First-principles data

rutile-structured TiO₂ with 2 lanthanum substituted for titanium and 2 interstitially incorporated lithium per 8 formula units, lowest arrangement found, stress-free, space group P1, the ideal rutile cell's axes a ≤ b by PBEsol (remark: not checked against measurements; the rutile cell is partly reconstructed; undoped rutile TiO2 comes out much too soft; includes local shifts around the defects) => avg. Ti polar shift ∥ a 0.026 Å, average polar displacement of Ti along b 0.026 Å, mean Ti polar displacement along the c axis 0.221 Å, ionic contribution to the polarization based on formal charges 23.7 μC/cm²
anatase-phase TiO₂ in which 1 Mg and 2 Sb replace Ti atoms in a cell of 16 formula units, lowest arrangement found, stress-free, space group C2, the ideal anatase cell's axes a ≤ b by r²SCAN+rVV10 (remark: not checked against measurements; includes local shifts around the defects) => avg. Ti polar shift ∥ a 0.010 Å, average polar displacement of Ti along b 0.010 Å, mean Ti polar displacement along the c axis 0.000 Å, ionic contribution to the polarization based on formal charges 1.5 μC/cm²
anatase polymorph of TiO₂ doped substitutionally with 1 Dy (for Ti) and interstitially with 1 H per 16 formula units, lowest arrangement found, stress-free, space group Pm, the ideal anatase cell's axes a ≤ b by PBEsol (remark: not checked against measurements; functionals disagree on whether it's polar; includes local shifts around the defects) => avg. Ti polar shift ∥ a 0.000 Å, average polar displacement of Ti along b 0.003 Å, mean Ti polar displacement along the c axis 0.003 Å, ionic contribution to the polarization based on formal charges 0.8 μC/cm²
perovskite CaTiO₃:Na,Nb (2 Na_Ca + 2 Nb_Ti per 8 f.u.), one quasi-random cell, stress-free, space group P1, pseudocubic axes a ≤ b ≤ c by LDA (remark: not checked against measurements; the perovskite cell's tilts and polarity may come from its cation order; includes local shifts around the defects) => avg. Ti polar shift ∥ a 0.003 Å, average polar displacement of Ti along b 0.025 Å, mean Ti polar displacement along the c axis 0.087 Å